DFT results

With HSE06-D3(BJ)//r2SCAN+rVV10, we obtain for the reaction O-MoCl4* + NH3 → O-MoCl3(NH2)* + HCl (co-reactant's ligand exchange; following O-H* + MoCl5 → O-MoCl4* + HCl; the grafted Mo is bonded to one O of the surface) on OH-terminated α-cristobalite SiO2(101), 4.9 single SiOH/nm² (surface cell area 1.63 nm²) (remark: r2SCAN+rVV10 missed its lab check on barriers) a transition-state energy relative to the adsorbed state of 1.38 eV, a saddle-point energy relative to the separated reactants of -0.03 eV, an Ea,rev (from adsorbed products) of 0.18 eV and an overall barrier height, largest energy difference between any state and a later, higher one, counting desorption of 1.74 eV.
Calculations on the reaction SiH2* → SiH* + H* (decomposition of an adsorbed fragment; the group's H moves to a surface Si atom that is bonded to its site) bridging neighbouring atoms of two dimers in one row (Si and Si) on otherwise clean Si(001)-(2×1) surface (surface cell area 2.36 nm²) with HSE06-D3(BJ)//r2SCAN+rVV10 (remark: r2SCAN+rVV10 missed its lab check on barriers; the reference surface relaxed to a lower form) yield a forward reaction barrier, Ea,fwd of 1.14 eV and an activation energy for the back reaction of 0.93 eV.